Simulation summary

Within r2SCAN+rVV10, the reaction O-SiH2(NHtBu)* + OH → O-SiH2(OH)* + NHtBu (ligand's substitution by a radical; following O-H* + SiH2(NHtBu)2 → O-SiH2(NHtBu)* + tBuNH2; the grafted Si is bonded to one O of the surface) on SiO2(101) surface (α-cristobalite) bearing 4.9 OH/nm² as single silanols (lateral cell area of 1.63 nm²) is found to have a length of the new Si-O bond in the product of 1.63 Å.